Task: estimate the hybrid DFT (HSE06) result for TaRhNi4 (space group F-43m, No. 216).
Answer: theoretical energy gap 0.00 eV

Task: estimate the HISS result for the (110) surface plane of TiNb2Ru3 (space group P4/mmm, No. 123) (8.6 Å film).
Answer: theoretical energy gap 0.00 eV

Q: What does hybrid DFT (HSE06) give for the (010) surface plane of Sc5ZrSb6 (space group C2/m, No. 12) (18.4 Å film)?
A: The theoretical energy gap is 0.00 eV.

Q: What does HSE12s give for In4AlBP4As2 (space group P1, No. 1)?
A: The theoretical energy gap is 1.19 eV.

Q: What does hybrid DFT (HSE06) give for the (001) surface plane of YRe4Si2 (space group P4_2/mnm, No. 136) (8.2 Å film)?
A: The theoretical energy gap is 0.00 eV.

Task: estimate the DFT (PBEsol) result for the (111) surface plane of Sc2CrH6 (space group Fm-3m, No. 225) (3.7 Å film).
Answer: theoretical energy gap 0.78 eV

Task: estimate the OFR2 result for the (110) surface plane of tungsten(IV) oxide (space group Fm-3m, No. 225) (3.5 Å film).
Answer: theoretical energy gap 0.00 eV

Q: What does HSE12 give for SrPbZn2O2S2 (space group P3m1, No. 156)?
A: The theoretical energy gap is 3.59 eV.

Q: What does DFT (PBEsol) give for Nb6CN2 (space group P-31m)?
A: The theoretical energy gap is 0.00 eV.

Task: estimate the hybrid DFT (HSE06) result for the (11-20) surface plane of Nb4B2SnAs (space group P-6m2, No. 187) (6.6 Å film).
Answer: theoretical energy gap 0.00 eV

Task: estimate the HSEsol result for the (010) surface plane of Au4ZnGe (space group Fddd, No. 70) (8.9 Å film).
Answer: theoretical energy gap 0.00 eV

Q: What does hybrid DFT (HSE06) give for the (001) surface plane of Ti2Ta2C3 (space group C2/m, No. 12) (10.4 Å film)?
A: The theoretical energy gap is 0.00 eV.

Q: What does hybrid DFT (HSE06) give for Pt3Au (space group P4/mmm, No. 123)?
A: The theoretical energy gap is 0.00 eV.

Task: estimate the DFT (PBEsol) result for Fe2Co (space group P-3m1, No. 164).
Answer: theoretical energy gap 0.00 eV

Task: estimate the DFT (r2SCAN) result for the (101) surface plane of Fe3Pt2Ni (space group P4/mmm, No. 123) (10.3 Å film).
Answer: theoretical energy gap 0.00 eV

Q: What does DFT (PBEsol) give for the (11-20) surface of Mg2SeTe (space group R-3m) (10.0 Å film)?
A: The theoretical energy gap is 0.41 eV.

Task: estimate the hybrid DFT (HSE06) result for the (110) surface plane of Ba3Ga2 (space group C2/c, No. 15) (6.1 Å film).
Answer: theoretical energy gap 0.00 eV

Q: What does hybrid DFT (HSE06) give for the (11-20) surface plane of BaAuO2 (space group P6_3/mmc, No. 194) (6.3 Å film) (remark: doubtful: a missing or small moment may come from starting with too little spin, or none)?
A: The theoretical energy gap is 0.00 eV.

Task: estimate the DFT (r2SCAN) result for the (110) surface plane of MnRuCoSn (space group F-43m, No. 216) (8.6 Å film).
Answer: theoretical energy gap 0.00 eV

Task: estimate the TM result for HfGa2 (space group Cmmm, No. 65).
Answer: theoretical energy gap 0.00 eV

Task: estimate the hybrid DFT (HSE06) result for Ag2Al (space group P2_1/m, No. 11).
Answer: theoretical energy gap 0.00 eV

Task: estimate the hybrid DFT (HSE06) result for the (110) surface plane of TiNbO4 (space group I4_1md, No. 109) (7.1 Å film).
Answer: theoretical energy gap 0.00 eV

Task: estimate the DFT (PBEsol) result for the (10-11) surface plane of La2Pd6Sn (space group P-3m1, No. 164) (15.4 Å film).
Answer: theoretical energy gap 0.00 eV

Q: What does r2SCAN-L give for a (100)-oriented slab of Mg2ScSn3 (about 9 Å thick ({110} on the underlying tetragonal axes), with In for the outermost Mg)?
A: The theoretical energy gap is 0.00 eV.